Simulation summary

r2SCAN gives a Ga atom (with a share of the trapped electrons; neighbours O at 1.88, 1.90 and 1.91 Å; nearest metal In at 2.66 Å; 3.06 Å from the defect) at interstitial H (charge -1; as a hydroxyl; nearest metals Ga at 2.4 Å, Zn at 2.5 Å, Zn at 2.9 Å, Zn at 2.9 Å and Ga at 3.1 Å) in a-InGaZnO₄ model prepared by cooling at 3 K/ps (remark: a learned potential made the glass; metals trap two of the electrons, and in HSE06 such forms are almost never as stable as charge +1) a number of s electrons gained within the atom's sphere on introducing the defect of 0.05.